Simulation summary

Formula & System & Method & Remark & Result \\
\hline
borophosphosilicate glass (Si28B6P4O75, B:P:Si = 3:2:14) & reaction P-O + HCl → P-Cl + H-O of one molecule with one P-O bond, at one 1.56 Å bond picked as typical, with the attacked P bonded to 4 O, and the leaving O to 1 P and 1 Si at an angle of 147° to the bond, with the molecule beside it, before it reacts & r²SCAN+rVV10 & the glass is a bond-switching model & r(P_attacked–O_leaving) 1.53 angstrom; distance between the attacked P and the Cl of the molecule 3.44 angstrom; d(Cl_molecule–H_transferred) 1.35 angstrom; leaving O–transferred H separation 2.47 angstrom \\
phosphosilicate glass with one P to eight Si (modelled as Si32P4O74) & reaction P-O + H2S → P-SH + H-O of one molecule with one P-O bond, at one 1.58 Å bond picked as typical, with the attacked P bonded to 4 O, and the leaving O to 2 P at an angle of 132° to the bond, with the molecule beside it, before it reacts & r²SCAN+rVV10 & the glass is a bond-switching model & r(P_attacked–O_leaving) 1.57 angstrom; distance between the attacked P and the S of the molecule 4.21 angstrom; d(S_molecule–H_transferred) 1.33 angstrom; leaving O–transferred H separation 4.25 angstrom \\